Crystal; Symmetry; System; Method; Result
Rb2Li2TeSe; Imma, No. 74; under uniaxial strain of +1% in the [001] direction; DFT-r2SCAN; "longest distance from Te to its first shell of neighbours 2.897 Å; mean transverse strain -0.247 %"
WSeTe; C2/m, No. 12; (100)-plane biaxial strain: -1%; r²SCAN+D3(BJ); "longest distance from Te to its first shell of neighbours 2.815 Å; strain normal to the (100) plane 0.927 %"
Cu2CdGeSeTe3; Cm; -0.75% biaxial strain in the (001) plane; DFT-r2SCAN; "longest distance from Te to its first shell of neighbours 2.839 Å; strain normal to the (001) plane 0.938 %"
CaZr2TeO8; Cmmm, No. 65; (001)-plane biaxial strain: -1.5%; DFT-HSE06; "longest distance from Te to its first shell of neighbours 1.938 Å; strain normal to the (001) plane 1.020 %"
Cs2Cd2SnTe4; C2/m; -2% uniaxial strain along [100]; DFT-r2SCAN; "longest distance from Te to its first shell of neighbours 3.283 Å; mean transverse strain 0.432 %"
In2Te; Cmcm; -1% biaxial strain in the (100) plane; DFT-r2SCAN; "longest distance from Te to its first shell of neighbours 3.160 Å; strain normal to the (100) plane 0.761 %"
CdZn2SeTe2; P2, No. 3; under uniaxial strain of +2.4% in the [010] direction; DFT-HSE06; "longest distance from Te to its first shell of neighbours 2.858 Å; mean transverse strain -0.793 %"
Pb2Sn2Se2TeS; Cm, No. 8; under uniaxial strain of +1.6% in the [010] direction; DFT-HSE06; "longest distance from Te to its first shell of neighbours 3.329 Å; mean transverse strain -0.519 %"
Pt2Ge2TeS; P21, No. 4; pressurized to 20 GPa; DFT-r2SCAN; "longest distance from Te to its first shell of neighbours 2.541 Å; change in volume -10.93 %"
vulcanite CuTe; Pmmn; +3% biaxial strain in the (001) plane; r²SCAN+D3(BJ); "longest distance from Te to its first shell of neighbours 2.664 Å; strain normal to the (001) plane -3.245 %"
BeCdSeTe; Pmm2, No. 25; under uniaxial strain of +0.5% in the [001] direction; DFT-r2SCAN; "longest distance from Te to its first shell of neighbours 2.468 Å; mean transverse strain -0.189 %"
CdZn2HgSeTe3; Cm, No. 8; (001)-plane biaxial strain: +2%; DFT-HSE06; "longest distance from Te to its first shell of neighbours 2.831 Å; strain normal to the (001) plane -2.432 %"
monoclinic As2Te3; -; under uniaxial strain of -3% in the [001] direction; r²SCAN+D3(BJ); "longest distance from Te to its first shell of neighbours 3.221 Å; mean transverse strain 0.722 %"
Cd3Zn2Se2Te3; Imm2, No. 44; -; DFT-HSE06; longest distance from Te to its first shell of neighbours 2.810 Å
In2Te5; C2/m, No. 12; under uniaxial strain of +1.5% in the [010] direction; r²SCAN+D3(BJ); "longest distance from Te to its first shell of neighbours 3.052 Å; mean transverse strain -0.521 %"
AgAuN4Te2; P-1, No. 2; under uniaxial strain of +1.5% in the [010] direction; HSE06+D3; "longest distance from Te to its first shell of neighbours 2.679 Å; mean transverse strain -0.638 %"
Sb4Se4TeS; P2/m, No. 10; (001)-plane biaxial strain: -0.5%; r²SCAN+D3(BJ); "longest distance from Te to its first shell of neighbours 3.096 Å; strain normal to the (001) plane 0.506 %"
Hf6TeSe3; Amm2; -; r²SCAN+D3(BJ); longest distance from Te to its first shell of neighbours 3.127 Å
LaTeO3F; P-1; +1% uniaxial strain along [100]; DFT-r2SCAN; longest distance from Te to its first shell of neighbours 1.883 Å
MnTe; Cmc21, No. 36; (100)-plane biaxial strain: -2.4%; DFT-PBEsol; "longest distance from Te to its first shell of neighbours 2.652 Å; strain normal to the (100) plane 2.889 %"
MgZn4S3Te2; Imm2; +1% uniaxial strain along [100]; DFT-r2SCAN; "longest distance from Te to its first shell of neighbours 2.734 Å; mean transverse strain -0.292 %"
gamma-GeTe; -; (001)-plane biaxial strain: +2%; r²SCAN+rVV10; "longest distance from Te to its first shell of neighbours 3.352 Å; strain normal to the (001) plane -0.724 %"
HfTiSe2Te2; Pm; +0.5% biaxial strain in the (100) plane; r²SCAN+D3(BJ); "longest distance from Te to its first shell of neighbours 2.881 Å; strain normal to the (100) plane -0.320 %"
TeS; P1, No. 1; -; DFT-PBEsol; longest distance from Te to its first shell of neighbours 2.560 Å